First-principles data

Ir2Zn2Ga in #127, In substitutional on Zn, substitution level 1/12 by r2SCAN meta-GGA -> lattice constant a 6.298 Å, cell parameter along the c axis 3.909 Å, mean dopant-site bond length (CN = 15) 3.027 Å, volumetric strain based on volume per atom 1.402 %
LaBiO2Te in #42 by HSE06 hybrid DFT -> mean atomic volume 21.1 A^3/atom
L10 NiCu in #123, Ag substitutional on Ni, substitution level 1/16 by r2SCAN meta-GGA -> density of electronic states g(E) within roughly 0.4 eV on either side of the Fermi level 1.335 states/eV per atom
V2W2BC3 in #8 by PET-OMAD-S (machine-learned potential) -> incompressibility 322 GPa
NaNiO2 in Pmmn, (010) surface, 11.3 Å film by optB88-vdW -> density of electronic states g(E) within roughly 0.2 eV on either side of the Fermi level 0.273 states/eV per atom
Sr8Pd5Au in #82, Ba substitutional on Sr (next to 1 Au and 2 Pd), substitution level 1/16 by r2SCAN meta-GGA -> ΔE_sub 0.02 eV
MgHf2In3 in P4/mmm by DFT-LDA -> density of electronic states g(E) within roughly 0.2 eV on either side of the Fermi level 0.494 states/eV per atom
AgCu9(101) surface in #123, 5.1-Å-thick slab by GGA-PBEsol (remark: doubtful: the k-mesh, or the interpolation on it, may be too coarse) -> density of electronic states g(E) within roughly 0.2 eV on either side of the Fermi level 0.318 states/eV per atom
W2Ru3Ir3 in P-6m2 by HSE06 hybrid DFT -> density of electronic states g(E) within roughly 0.4 eV on either side of the Fermi level 0.334 states/eV per atom
Zr4InSiC2(11-20) surface in #187, 5.0-Å-thick slab by GGA-PBEsol -> surface energy per unit area 2.17 J/m^2
RbAgO2(100) surface in #15, 16.3-Å-thick slab by GGA-PBEsol -> conduction band minimum below the vacuum level 4.51 eV
ZrReS4, Bi substitutional on Re in a sheet, substitution level 1/6 by r2SCAN meta-GGA -> density of electronic states g(E) within roughly 0.4 eV on either side of the Fermi level 0.331 states/eV per atom
MnIr3Al2(10-10) surface in #164, 7.3-Å-thick slab by GGA-PBEsol -> net magnetization 0.57 μ_B/atom
Rb2NbF6 in #164, O substitutional on F, O doping level: 16.7% by r2SCAN meta-GGA (remark: doubtful) -> lattice constant a 6.026 Å, cell parameter along the c axis 4.804 Å, average distance from the dopant atom to the nearest neighboring atom 1.752 Å, volumetric strain based on volume per atom 1.142 %
Rb2RuCl4Br2(100) surface in #139, 3.6-Å-thick slab by HSE06 hybrid DFT -> conduction band minimum below the vacuum level 5.07 eV
Fe2CoPt in #119, neutral Fe vacancy (site 2 of 2), supercell size: 36 atoms by GGA-PBEsol -> density of electronic states g(E) within roughly 0.4 eV on either side of the Fermi level 1.112 states/eV per atom, spin polarization ratio near the Fermi energy -34.50 %, net spin magnetization integrated over the cell 63.17 Bohr magnetons, largest local spin magnetic moment μ_spin 2.782 Bohr magnetons